First-principles data

- Rb2ZrCl4Br2 (I4/m), (101) surface, 6.0 Å film: r2SCAN surface energy 0.07 J/m2
- Mn₃FeNi₂(1 1 0) surface (P4/mmm, no. 123), 8.1 Å thick: r2SCAN (remark: doubtful) surface energy 2.02 J/m2
- Mg₄Pd₅Au(1 1 0) surface (P4/mmm, no. 123), 9.1 Å thick: mBEEF (remark: doubtful: it includes the strain energy of another functional's geometry) surface energy 1.10 J/m2
- W₂Co(1 0 0) surface (I4/mcm, no. 140), 11.8 Å thick: r2SCAN surface energy 3.69 J/m2